First-principles data

The initial uptake of bis(acetylacetonato)dicarbonylruthenium with no inhibitor on native oxide on Co (wurtzite CoO(0001), 5.7 bridging OH nm⁻²) versus amorphous SiO2 (4.1 OH nm⁻²) (10 Pa precursor partial pressure) was studied in transition-state theory on r²SCAN+rVV10 (no better than guessing on published processes) (remark: this method missed its lab check on sticking probabilities; first steps on ideal surfaces, not a film's selectivity; one patch of a glass that a learned potential made; the limits are for a further step that takes 1 s or no time; the slab has a lower form; this approach missed its lab check on selectivity; uptake on SiO2 is rough; uptake on oxidised Co may be too low), where its lower limit of log10 of the uptake rate on oxidised Co over that on SiO2 at 150 °C equals -0.7, its lower limit of log10 of the uptake rate on oxidised Co over that on SiO2 at 350 °C equals 1.6, its upper bound of the log10 uptake-rate ratio of oxidised Co to SiO2 at 150 °C equals 4.3 and its upper bound of the log10 uptake-rate ratio of oxidised Co to SiO2 at 350 °C equals 3.7.
Within transition-state theory on optB88-vdW//r²SCAN+rVV10, tetrakis(dimethylamido)hafnium adsorbed on a full inhibitor layer of butanethiol (bound by BuSH → C4H9S* + H*; 0.8 per nm²) on clean amorphous HfO2 (cell footprint 1.19 nm²) (remark: not checked against measurements; one patch of a glass that a learned potential made; with estimated vibrations) is found to have an Arrhenius desorption activation energy of the intact molecule at 250 °C of 3.02 eV, a common logarithm of k_des in s⁻¹ for the molecularly adsorbed species leaving intact at 150 °C of -13.4, a common logarithm of k_des in s⁻¹ for the molecularly adsorbed species leaving intact at 250 °C of -6.5 and a common logarithm of k_des in s⁻¹ for the molecularly adsorbed species leaving intact at 350 °C of -1.8.
Hf(NO3)4 adsorbed on wz-CoO(0001) with 5.7 bridging OH nm⁻², as a model of the native oxide on cobalt (1.40 nm² supercell, gas pressure 10 Pa) was studied in transition-state theory on HSE06-D3(BJ)//r²SCAN+rVV10 (remark: not checked against measurements; includes a rearrangement of the surface; the adsorbed molecule has a nearly broken bond), where its lg θ_eq for molecular adsorption at 250 °C, with no reactions considered equals 0.0.
Within transition-state theory on optB88-vdW//r²SCAN+rVV10, the reaction [C8H17S]* + Ru(EtCp)2 → EtCp* + [C8H17S]Ru(EtCp) (Ru(EtCp)2 = bis(ethylcyclopentadienyl)ruthenium) at a full inhibitor layer of 1-octanethiol (bound by OctSH → C8H17S* + ½ H2; 5.7 per nm²) on bare ruthenium(0001) (1.57 nm² supercell, gas pressure 10 Pa) (remark: not checked against measurements; an inhibitor lifts off the surface, over an unknown barrier; from a constrained structure, not a true saddle; the final products' energy is unknown; with estimated vibrations) is found to have a base-10 logarithm of the per-site net rate in s⁻¹ at 150 °C, assuming no competing reactions of -89.1, a base-10 logarithm of the per-site net rate in s⁻¹ at 250 °C, assuming no competing reactions of -72.4 and a base-10 logarithm of the per-site net rate in s⁻¹ at 350 °C, assuming no competing reactions of -61.0.
The reaction Ru(EtCp)2 → Ru(EtCp)* + EtCp* (Ru(EtCp)2 = bis(ethylcyclopentadienyl)ruthenium) at a full inhibitor layer of 1,2-ethanedithiol (bound by ethanedithiol → C2H5S2* + ½ H2; 6.1 per nm²) on bare copper(111) (cell footprint 1.48 nm²) was studied in optB88-vdW//r²SCAN+rVV10 (remark: not checked against measurements; a surface atom is drawn up, over an unknown barrier; from a constrained structure, not a true saddle), where its ΔE‡ relative to the separated reactants equals 1.84 eV and its transition-state energy relative to the adsorbed state equals 2.72 eV.
Within ωB97M-V//r²SCAN+rVV10, the reaction Ru(tmm)(CO)3 → Ru(tmm)(CO)2* + CO (Ru(tmm)(CO)3 = tricarbonyl(trimethylenemethane)ruthenium) at a full inhibitor layer of (tert-butyl)(dimethylamino)dimethylsilane (bound by SiMe2(tBu)(NMe2) + H* → SiC6H15* + C2H7N; 0.7 per nm²) on SiOCH model surface of methylated a-SiO2 (2.8 Si-CH3/nm², 1.4 OH/nm²) (cell footprint 1.45 nm²) (remark: not checked against measurements; a spectator ligand has slipped on or left its metal; from a constrained structure, not a true saddle; one patch of a glass that a learned potential made; the constraint may raise the top; the slab may have a lower form; the true top may be higher) is found to have a ΔE‡ relative to the separated reactants of 1.52 eV, a transition-state energy relative to the adsorbed state of 2.14 eV and a shift of the transition-state energy by the inhibitor, inhibited less uninhibited surface, each at its best site of 0.40 eV.
The reaction O-[C3H9Si]* + HfCl4 → O-HfCl3* + [C3H9Si]Cl at a full inhibitor layer of (dimethylamino)trimethylsilane (bound by SiMe3(NMe2) + H* → SiC3H9* + C2H7N; 3.4 per nm²) on a-TiO2 (4.1 OH/nm²) (1.46 nm² supercell, gas pressure 10 Pa) was studied in transition-state theory on HSE06-D3(BJ)//r²SCAN+rVV10 (remark: not checked against measurements; from a constrained structure, not a true saddle; includes a rearrangement of the surface; one patch of a glass that a learned potential made; the top may be a constrained point on the way into the layer; with estimated vibrations), where its decadic logarithm of the reverse reaction rate constant, k in s⁻¹, at 250 °C equals 1.2.
The reaction MoCl5 → MoCl4* + Cl* at a full inhibitor layer of FC6H4NH2 (bound by FC6H4NH2 → C6H5NF* + ½ H2; 2.6 per nm²), less one molecule per cell, on bare molybdenum(110) (cell footprint 1.54 nm²) was studied in rev-vdW-DF2//r²SCAN+rVV10 (remark: not checked against measurements), where its ΔE, separated reactants → adsorbed products equals -4.67 eV.
Within ωB97M-V//r²SCAN+rVV10, the reaction GeCl4 → GeCl3* + Cl* (with one of the surface's OH pulled off it and onto the Ge, so that the unit has no bond to the surface) on amorphous Al2O3 with 7.2 OH per nm² (1.11 nm² cell) (remark: r2SCAN+rVV10 missed its lab check on barriers; a lower path may exist; includes a surface proton's move; one patch of a glass that a learned potential made; the saddle may be that of another motion; the slab has a lower form) is found to have a transition-state energy relative to the adsorbed state of 0.93 eV.
The reaction ZrCp(NMe2)3 → Zr(C5H5)(NMe2)2* + NMe2* (ZrCp(NMe2)3 = (cyclopentadienyl)tris(dimethylamido)zirconium) at a full inhibitor layer of butanethiol (bound by BuSH → C4H9S* + ½ H2; 5.6 per nm²) on TiN (100), bare (1.78 nm² supercell, gas pressure 10 Pa) was studied in transition-state theory on r²SCAN+rVV10 (remark: not checked against measurements; a surface atom is drawn up, over an unknown barrier; from a constrained structure, not a true saddle; its electronic state is in doubt; the final products' energy is unknown; the inhibitors move aside, over an unknown barrier; the reference layer relaxed to a lower form; with estimated vibrations), where its base-10 logarithm of the per-site net rate in s⁻¹ at 150 °C, assuming no competing reactions equals -71.3, its base-10 logarithm of the per-site net rate in s⁻¹ at 250 °C, assuming no competing reactions equals -59.0 and its base-10 logarithm of the per-site net rate in s⁻¹ at 350 °C, assuming no competing reactions equals -50.7.
Within rev-vdW-DF2//r²SCAN+rVV10, the reaction O-H* + HfCp(NMe2)3 → O-Hf(NMe2)3* + CpH (HfCp(NMe2)3 = (cyclopentadienyl)tris(dimethylamido)hafnium) on hydroxylated hexagonal La2O3(0001) slab with a surface OH concentration of 10.0 nm⁻² (cell footprint 1.20 nm²) (remark: not checked against measurements; other bonds change too; the slab has a lower form; the surface has many forms, and lower ones may exist) is found to have a ΔE, separated reactants → adsorbed products of -1.04 eV, a ΔE_r for non-interacting reactants going to non-interacting products of -0.69 eV and a by-product desorption energy of 0.35 eV.
The reaction C2H2N3* + H2O → triazole + OH* at a full inhibitor layer of 1,2,4-triazole (bound by triazole + NH2* → C2H2N3* + NH3; 3.4 per nm²) on a-Si3N4 slab terminated by NH2 (4.3 nm⁻²) and NH (4.3 nm⁻²) (1.16 nm² supercell, gas pressure 10 Pa) was studied in transition-state theory on r²SCAN+rVV10 (remark: this method missed its lab check on layers' densities and losses; a higher saddle may lie on the way; a lower path may exist; its edge-sharing tetrahedra may be unusually reactive; one patch of a glass that a learned potential made; the loss may only thin the layer; the slab has a lower form), where its base-10 logarithm of the per-site net rate in s⁻¹ at 150 °C, assuming no competing reactions equals -18.1, its base-10 logarithm of the per-site net rate in s⁻¹ at 250 °C, assuming no competing reactions equals -14.6, its base-10 logarithm of the per-site net rate in s⁻¹ at 350 °C, assuming no competing reactions equals -12.3 and its base-10 logarithm of the per-site net rate in s⁻¹ at 450 °C, assuming no competing reactions equals -10.6.